Task: estimate the DFT-r2SCAN result for Rh4NdB4 (space group P42/nmc, tetragonal).
Answer: formation energy -0.60 eV per atom

Q: What does DFT-r2SCAN give for BaH2 (space group P63/mmc)?
A: The formation energy is -0.62 eV per atom.
Measurements on BaH2 (Pnma) find a formation enthalpy of -40.9 kcal/mol, or -0.591 eV/atom (298 K).